Calculated properties

Crystal  Space group  System  Functional  Remark  Result
MgLaPdSi2 (magnesium lanthanum palladium silicide)  I-4m2  (100) face, 8.3 Å slab  HSE06  -  N(E) within ~0.2 eV of EF 0.428 states/eV per atom
intermetallic Co3PdNi(11-20) slab  R3m  8.9 Å slab  HSE06  doubtful: the run may have ended in a false, metastable or unconverged electronic or spin state  net magnetic moment μ 1.4 Bohr magnetons per atom
In2GaAlP4 (indium gallium aluminum phosphide)  Pc  neutral indium-on-phosphorus antisite (next to 1 Al, 2 Ga and 1 In), 32-atom simulation cell, with respect to the elemental phases  PBEsol+D3(BJ)  doubtful: it includes the strain energy of another functional's geometry  E_form 2.5 eV
Ge3Si2C  P3m1  neutral carbon monovacancy, 24-atom simulation cell, with respect to the elemental phases  PBEsol  -  E_form -2.2 eV
GaHgTeI  P3m1  2D sheet, 3L  r2SCAN+D3(BJ)  doubtful  electron band mass 0.34 mₑ
MnSi2  I4/mmm  -  r²SCAN  without LO-TO splitting  highest-frequency Γ mode without LO–TO splitting 511 cm-1
Ag3Bi3ZrS8  R-3m  -  r2SCAN+rVV10  doubtful: it includes the strain energy of another functional's geometry  E_form -0.7 eV per atom
intermetallic YZrCo2  P4/mmm  -  PBEsol  -  N(E) within ~0.4 eV of EF 0.835 states/eV per atom; spin polarization ratio near the Fermi energy -4.21 %; maximum atom-resolved spin moment 0.512 μ_B